Simulation summary

- NiCl$_2$ (10$\bar{1}$4) with one NiCl$_2$ unit added, added Ni atom (originally bonded to 4 Cl) carrying 1 NH3, cell area 1.44 nm²: r²SCAN+rVV10 Bader charge of the Ni atom 1.09 e, total Bader charge of the ligands 0.15 e, outward displacement of the Ni atom 0.57 Å, length of the Ni atom's shortest bond to the surface 2.20 Å, number of the Ni atom's remaining bonds to the surface 3